DFT results

DFT-PBEsol gives the polar Pca2₁ phase of ZrO₂ with 18.8 cat.% Ti (fully relaxed, one Zr₂₆Ti₆O₆₄ SQS, uniform switching through the tetragonal P4_2/nmc structure) (remark: the same calculation in r2SCAN+rVV10 missed its lab check; real films switch at far lower fields) a theoretical intrinsic coercivity from the steepest slope of the polarization-reversal path, forward of 8.5 MV/cm and a homogeneous-switching coercive field from the path's steepest slope, backward of 8.0 MV/cm.

DFT-r2SCAN predicts that the polar Pca2₁ phase of ZrO₂ with 6.25 cat.% Ce ((111) thin film, in-plane biaxial strain -2%, one Zr₃₀Ce₂O₆₄ quasirandom supercell, homogeneous ferroelectric switching along the polar/spacer layer-exchange path) (remark: the same calculation in r2SCAN+rVV10 missed its lab check; real films switch at far lower fields) has a theoretical intrinsic coercivity from the steepest slope of the polarization-reversal path, forward of 5.7 MV/cm and a homogeneous-switching coercive field from the path's steepest slope, backward of 5.7 MV/cm.

DFT (LDA) predicts that Hf₀.₂₅Zr₀.₇₅O₂, polar orthorhombic Pca21 structure, O sublattice 1.56% vacant with no charge compensation (zero stress, single Zr₂₄Hf₈O₆₃ SQS, homogeneous polarization switching via Pbcm, O ions crossing the cation planes) (remark: the same calculation in r2SCAN+rVV10 missed its lab check; real films switch at far lower fields) has a theoretical intrinsic coercivity from the steepest slope of the polarization-reversal path, forward of 14.6 MV/cm and a homogeneous-switching coercive field from the path's steepest slope, backward of 14.4 MV/cm.

DFT (LDA) gives wurtzite AlN with Zn on 12.5% of the cation sites and Ti on 12.5% of the cation sites (stress-free, one quasi-random Al36Zn6Ti6N48 cell, uniform polarization reversal through the layered hexagonal structure) (remark: the same calculation in r2SCAN+rVV10 missed its lab check; real films switch at far lower fields) a theoretical intrinsic coercivity from the steepest slope of the polarization-reversal path, forward of 17.8 MV/cm and a homogeneous-switching coercive field from the path's steepest slope, backward of 18.1 MV/cm.

DFT-PBEsol predicts that the polar Pca2₁ phase of Hf₀.₅Zr₀.₅O₂ with 12.5 cat.% Ce (stress-free, one SQS (Hf₁₄Zr₁₄Ce₄O₆₄), homogeneous switching, polar layers become spacers and spacers become polar) (remark: the same calculation in r2SCAN+rVV10 missed its lab check; another path to the same state is lower; real films switch at far lower fields) has a theoretical intrinsic coercivity from the steepest slope of the polarization-reversal path, forward of 13.6 MV/cm and a homogeneous-switching coercive field from the path's steepest slope, backward of 12.8 MV/cm.

DFT (LDA) predicts that wurtzite GaN with B on 16.7% of the cation sites ((0001) film at -3% biaxial strain, one quasi-random Ga40B8N48 cell, uniform polarization reversal through the layered hexagonal structure) (remark: the same calculation in r2SCAN+rVV10 missed its lab check; real films switch at far lower fields) has a theoretical intrinsic coercivity from the steepest slope of the polarization-reversal path, forward of 54.6 MV/cm and a homogeneous-switching coercive field from the path's steepest slope, backward of 52.0 MV/cm.

DFT-PBEsol gives Gd-doped wurtzite AlN with Gd on 16.7% of cation sites ((0001) film, +2% biaxial strain, Al₄₀Gd₈N₄₈ SQS cell, homogeneous polarization switching via the h-BN-like structure) (remark: the same calculation in r2SCAN+rVV10 missed its lab check; real films switch at far lower fields) a theoretical intrinsic coercivity from the steepest slope of the polarization-reversal path, forward of 24.1 MV/cm and a homogeneous-switching coercive field from the path's steepest slope, backward of 23.7 MV/cm.

DFT-PBEsol gives polar orthorhombic (Pca21) Hf0.5Zr0.5O2 with Y on 6.25% of the cation sites and compensating vacancies on 1.56% of the O sites ((111) film at -3% biaxial strain, one quasi-random Hf15Zr15Y2O63 cell, uniform polarization reversal with the polar and spacer layers swapping roles) (remark: the same calculation in r2SCAN+rVV10 missed its lab check; real films switch at far lower fields) a theoretical intrinsic coercivity from the steepest slope of the polarization-reversal path, forward of 8.8 MV/cm and a homogeneous-switching coercive field from the path's steepest slope, backward of 5.4 MV/cm.

r²SCAN+rVV10 predicts that Mg-doped wurtzite ZnO with Mg on 50% of cation sites ((0001) film, +1% biaxial strain, Zn₂₄Mg₂₄O₄₈ SQS cell, homogeneous polarization switching via the h-BN-like structure) (remark: this method missed its lab check; real films switch at far lower fields) has a theoretical intrinsic coercivity from the steepest slope of the polarization-reversal path, forward of 16.1 MV/cm and a homogeneous-switching coercive field from the path's steepest slope, backward of 16.1 MV/cm.

DFT (LDA) predicts that polar orthorhombic ZrO₂ (space group 29) with cation-site Ca at 3.12% and compensating O vacancies on 1.56% of the O sublattice (0% biaxially strained (001) film, disorder represented by a single Zr₃₁CaO₆₃ SQS, concerted polarization flip along the tetragonal pathway) (remark: the same calculation in r2SCAN+rVV10 missed its lab check; real films switch at far lower fields) has a theoretical intrinsic coercivity from the steepest slope of the polarization-reversal path, forward of 7.7 MV/cm and a homogeneous-switching coercive field from the path's steepest slope, backward of 5.7 MV/cm.

r²SCAN+rVV10 gives the polar Pca2₁ phase of HfO₂ with 9.38 cat.% Ce (fully relaxed, one Hf₂₉Ce₃O₆₄ SQS, uniform switching through the tetragonal P4_2/nmc structure) (remark: this method missed its lab check; real films switch at far lower fields) a theoretical intrinsic coercivity from the steepest slope of the polarization-reversal path, forward of 15.7 MV/cm and a homogeneous-switching coercive field from the path's steepest slope, backward of 14.7 MV/cm.

r²SCAN+rVV10 predicts that the polar Pca2₁ phase of Hf₀.₅Zr₀.₅O₂ with 6.25 cat.% Ti ((001) thin film, in-plane biaxial strain +2%, one Hf₁₅Zr₁₅Ti₂O₆₄ quasirandom supercell, homogeneous ferroelectric switching along the Pbcm path in which O²⁻ penetrates the cation planes) (remark: this method missed its lab check; real films switch at far lower fields) has a theoretical intrinsic coercivity from the steepest slope of the polarization-reversal path, forward of 14.6 MV/cm and a homogeneous-switching coercive field from the path's steepest slope, backward of 14.7 MV/cm.